Calculations on AlCaOY2 (P4/mmm, no. 123) with SevenNet-0 (machine-learned potential) yield a Hill-averaged shear modulus GH of 37.38 GPa, a modulus of elasticity (Hill average) of 97.59 GPa, a second-order elastic constant C11 of 143.4 GPa, a second-order elastic constant C12 of 69.45 GPa, a second-order elastic constant C13 of 47.49 GPa and a second-order elastic constant C33 of 139.2 GPa.
Calculations on Mg2NiAg (P4/mmm) with DFT (PBEsol) yield an electronic density of states near the Fermi level (within about 0.2 eV) of 0.458 states/eV per atom, a ⟨vF⟩ of 6.354 10⁵ m/s, a Hill-averaged shear modulus GH of 33.63 GPa, a modulus of elasticity (Hill average) of 88.88 GPa, a second-order elastic constant C11 of 108.9 GPa and a second-order elastic constant C12 of 67.99 GPa.
With HSE06 hybrid DFT, we obtain for Al3BN2P2 (P-4m2, no. 115) an electron band mass of 0.36 m0.
Calculations on OSb2Sr4 (I4mm, no. 107) with DFT (PBEsol) yield a cell volume per atom of 30 Å³ per atom.
With MACE-MPA-0+D3(BJ) (machine-learned potential), we obtain for Cu2In2Se5Zn (Cm, no. 8) a cell volume per atom of 24 Å³ per atom.
With PET-OMat-S+D3(BJ) (machine-learned potential), we obtain for Al3As4GaIn2P2 (Cm, no. 8) (at a pressure of 3 GPa) (remark: without LO-TO splitting) an ω_max(Γ) of 412 cm-1.
Calculations on HfOs4Pt (F-43m, no. 216) with DFT (PBEsol) yield an electronic density of states near the Fermi level (within about 0.2 eV) of 1.506 states/eV per atom.
With SCAN+rVV10, we obtain for NiRh2 (Immm) a cell volume per atom of 12 Å³ per atom.